(1 0 0)-oriented AgNaF2 surface in C2/m, 10.9 Å thick film; DFT-LDA; E_vac − E_VBM: 6.2 eV
(0 0 1)-oriented Pb2SeO4F2 surface in C2/c, 8.3 Å thick film; DFT (PBEsol); E_vac − E_CBM: 2.8 eV
L10 NiFe in P4/mmm, Ge substituting for Ni, 6.25% Ge; DFT (PBEsol); density of states within about 0.4 eV of the Fermi energy: 0.831 states/eV per atom; spin polarisation near the Fermi level: -25.46 %; net spin magnetisation per cell: 48.79 μ_B; largest atomic spin magnetic moment: 2.556 μ_B
(1 1 0)-oriented Ir8Ru surface in I4/mmm, 5.7 Å thick film; HSE06 hybrid DFT (remark: doubtful); density of states within about 0.2 eV of the Fermi energy: 0.955 states/eV per atom
In7Au2Sr3 in C2/m; HSE06 hybrid DFT; calculated VBM–CBM gap: 0.0 eV
In6P2As3Sb in P1, neutral As-on-In antisite (site 6 of 6), 24-atom cell; HSE06 hybrid DFT; calculated gap between the highest occupied and lowest unoccupied levels: 0.000 eV
In3Te2, thin film exposing the (11-20) face, approx. thickness 9 Å, Ga instead of the outermost In; HSE06 hybrid DFT; calculated VBM–CBM gap: 0.0 eV
RuCoCu in P-3m1, (10-10) surface, 6.7 Å film; r2SCAN meta-GGA (remark: doubtful); E_vac − EF: 4.5 eV
PtNiO3 in R-3; DFT (PBEsol) (remark: not the ground state); cell volume per atom: 10 A^3/atom
ScSr2SbO6, thin film exposing the (010) face, thickness: approx. 11 Å; HISS+SOC; E_vac − E_CBM: 3.2 eV
SnGe2Si4C3 in Cm; OFR2 (remark: doubtful: it includes the strain energy of another functional's geometry); enthalpy of formation: 0.3 eV/atom
(1 1 0)-oriented NiCoFe2 surface in Pmmm, 8.1 Å thick film; DFT (PBEsol); E_vac − EF: 5.0 eV